First-principles data

According to r²SCAN+rVV10, Ba2RuC18H18Cl6 (P-3) has a calculated band gap of 1.94 eV.
At the HSE06 level, Si5C2N4 (P31m) shows a calculated band gap of 5.19 eV.
At the r²SCAN+rVV10 level, triclinic GaLiGe₂Si₅As₂ (P1, no. 1) shows a calculated band gap of 0.89 eV.
At the r²SCANh level, rhombohedral In₃ZnLa₆Li₃Se₁₆ (R3c, no. 161) shows a calculated band gap of 2.97 eV.